Computed values

| crystal | symmetry | system | method | elastic stiffness c44 [GPa] | Voigt-Reuss-Hill Poisson ratio ν_VRH | longitudinal wave speed cL in a polycrystal [km/s] | polycrystalline transverse sound velocity [km/s] | Debye temperature from elastic constants [K] |
|---|---|---|---|---|---|---|---|---|
| Ti4CoZn3 | P4/mmm | - | PET-OMat-S (machine-learned potential) | 45.34 | 0.375 | 5.133 | 2.296 | 313.0 |
| HfAgCuAl | F-43m | - | DFT (PBEsol) | 60.76 | 0.381 | 4.387 | 1.925 | 257.2 |
| Ga3PAs2 | I-4m2 | keeping the In3PAs2 lattice | DFT (PBEsol) | 33.62 | -0.008 | 3.956 | 2.809 | 301.0 |
| YAuZn2Ge | I4mm | - | PET-OMat-S (machine-learned potential) | 37.55 | 0.307 | 4.002 | 2.113 | 262.6 |